DFT results

| Compound | Symmetry | Theory | Shear modulus [GPa] | Young's modulus of elasticity [GPa] |
|---|---|---|---|---|
| triclinic Ca8La8Co7InNb8O48 | P1, triclinic | r2SCAN+U | 66 | 173 |
| L12 TaAl3 | - | DFT (r2SCAN) | 72 | 184 |
| double perovskite Ba2InTaO6 | - | DFT (r2SCAN) | 89 | 226 |
| hexagonal intermetallic Y2In | P6_3/mmc, hexagonal | DFT (r2SCAN) | 30 | 78 |
| tetragonal Sr2Ca2In2N (strontium calcium indium nitride) | I4_1/amd, tetragonal | DFT (r2SCAN) | 32 | 77 |
| tetragonal Na2MgGeTe4 | I-42m, tetragonal | DFT (r2SCAN) | 6 | 17 |
| tetragonal Cu2InBSe4 | I-4, tetragonal | DFT (r2SCAN) | 32 | 85 |
| tetragonal Ni15Zn4Ge (nickel zinc germanide) | P4/mmm, tetragonal | DFT (r2SCAN) | 81 | 214 |
| tetragonal LaAgOSe | P4/nmm, tetragonal | r2SCAN+rVV10 | 39 | 99 |
| tetragonal Sr3P2 (strontium phosphide) | I-42d, tetragonal | r2SCAN+rVV10 | 24 | 60 |
| cubic Ba2MgUO6 (barium magnesium uranium oxide) | Fm-3m, cubic | r2SCAN+rVV10 | 65 | 165 |
| monoclinic HfTi5N5 (hafnium titanium nitride) | C2/m, monoclinic | DFT (r2SCAN) | 142 | 358 |